GGA-PBEsol gives FeW3 (Fm-3m) a lattice constant a of 6.160 Å, a density of 17.26 g/cm³, a mean distance to the nearest neighbour of 2.668 Å and a shortest distance between two atoms of 2.668 Å.
rev-vdW-DF2 predicts that Hf5N6Zr(100) surface (C2/m) (d_slab = 20.3 Å) has a work function of 2.59 eV.
GGA-PBEsol predicts that a (110)-cut slab of SSr (~8 Å thick) has an electron affinity of 1.94 eV.
rSCAN predicts that Si3C2 (R3m) has a density of states within about 0.4 eV of the Fermi level of 0.139 states/eV per atom.
GGA-PBEsol predicts that CoH3Zr (Cmcm) has a formation energy of -0.51 eV per atom.
PBE+D3(BJ) gives δ-GaSe a lattice constant a of 3.778 Å, a lattice constant c of 31.83 Å, a density of 5.019 g/cm³, a mean distance to the nearest neighbour of 2.467 Å and a mean spacing of the layers of 7.958 Å. As measured, it has a = 3.755, c = 31.99 Å (δ, single crystal, X-ray diffraction). As measured, GaSe (hexagonal) has a density of 5.03 g/cm³ (300 K).
PBE+D3 predicts that a freestanding sheet of SSb2SeTe (P2_1/m) (2-layer) has an electron affinity of 4.36 eV.
MACE-MPA-0+D3(BJ) (machine-learned potential) predicts that HgMg2S2Te2Zn (P1) has an energy of mixing from HgZn3S2Te2 and HgMg3S2Te2 in the Cm structure of 29.48 meV/atom.
GGA-PBE gives Al2C4Ti3W3 (P-3m1) a density of states within about 0.4 eV of the Fermi level of 0.411 states/eV per atom.
GGA-PBEsol predicts that the (111) surface of L12 AuPd3 (Pm-3m) (6.8 Å film) has a mean distance to the nearest neighbour of 2.762 Å, a distance between the film's outermost nuclei of 4.678 Å and a shortest distance between two atoms of 2.759 Å.
GGA-PBEsol gives B2FeNi(010) surface (Pmc2_1) (d_slab = 11.7 Å) a magnetic moment of 0.19 μB per atom.
GGA-PBE predicts that Ga15InSb16 (I-43m) has a calculated gap between filled and empty levels of 0.000 eV.
GGA-PBEsol predicts that the (010) surface of Hf3CN2 (Immm) (9.1 Å film) has a density of states within about 0.2 eV of the Fermi level of 0.213 states/eV per atom.
GGA-PBEsol gives a freestanding sheet of Ga8S3Se5 (remark: doubtful) a hole mass (harmonic mean over directions) of 3.577 m_e.
GGA-PBEsol predicts that ullmannite-type PdSSb(001) surface (d_slab = 6.3 Å) has a density of states within about 0.2 eV of the Fermi level of 0.533 states/eV per atom.
GGA-PBEsol predicts that HfZrSi2SeS (Imm2) has a mean distance from Hf to its 9 nearest neighbours of 2.758 Å.